First-principles data

crystal; system; functional; normal translational energy E_n of Si at time 7.75 fs [eV]; normal translational energy E_n of Si at time 15.96 fs [eV]; normal translational energy E_n of Si at time 23.47 fs [eV]; normal translational energy E_n of Si at time 33.77 fs [eV]; normal translational energy E_n of Si at time 45.98 fs [eV]; normal translational energy E_n of Si at time 60.39 fs [eV]
bare NiSi(010), in the setting Pnma, whose b is the shortest axis; recoil ejection of Si from the surface, kick along the outward normal to the Si atom, which has 4 Si-Ni and 1 Si-Si bonds to the surface and lies 0.01 Å below the highest atom, 1.13 nm² cell at 0 K, one trajectory after a recoil of 7.208 eV; r2SCAN molecular dynamics; 6.72; 5.65; 4.54; 3.18; 2.09; 1.36